Compound	Space group	System	Functional	Theoretical band gap [eV]
TlLiSe₂ (110) surface	I-42d	10.5 Å thick	sX-LDA	1.7